Crystal & System & Method & Remark & Result \\
\hline
O vacancy with 2 added H atoms near the amorphous Al2O3/amorphous InGa3Zn2O8 interface & 0.3 angstroms inside the InGa3Zn2O8 (amorphous) from interface 1 & r2SCAN & one site in one model; includes a wider rearrangement of the stack; a lower structure may be missing; the passivant doesn't stay bonded at the defect; a nearby site is lower; a lower state of another sort isn't counted; an unsure charge correction; its depth differs with its charge; not checked against measurements & −ΔE for the capture of 2 free H atoms, EF at the VBM of a-InGa3Zn2O8 7.63 eV; binding energy of 2 H relative to free atoms (positive = bound), with the Fermi level at midgap of amorphous InGa3Zn2O8 5.92 eV \\
an O vacancy with added 2 H near the interface of amorphous SiO2 on amorphous InGaZnO4 (model 2) & 1.8 Å into the amorphous SiO2 from interface 2 & HISS & one site in one model; the passivant doesn't stay bonded at the defect; its depth differs with its charge; not checked against measurements & −ΔE for the capture of 2 free H atoms, EF at the VBM of a-InGaZnO4 10.69 eV; binding energy of 2 H relative to free atoms (positive = bound), with the Fermi level at midgap of amorphous InGaZnO4 7.14 eV \\
O vacancy with 2 added H atoms near the amorphous Al2O3/amorphous InGaZn4O7 interface & 0.2 angstroms inside the Al2O3 (amorphous) from interface 1 & HSE06 & one site in one model; not checked against measurements & binding energy of 2 H relative to free atoms (positive = bound), in charge state 0 before and after 4.75 eV \\